First-principles data

A Zn atom (bonded to 4 O; 2.62 Å from the defect) at an O vacancy (charge 0; the missing O was bonded to 2 Ga and 1 Zn; nearest metals Ga at 2.1 Å, Ga at 2.4 Å, Zn at 2.6 Å, In at 3.6 Å and In at 3.6 Å) in amorphous InGaZnO4 of low density (4.75 g/cm³) was studied in DFT-r2SCAN (remark: such values missed their lab check; a learned potential made the glass), where its ⁶⁷Zn NQCC (C_Q) equals 35.8 MHz and its asymmetry ηQ of the quadrupole coupling tensor equals 0.55.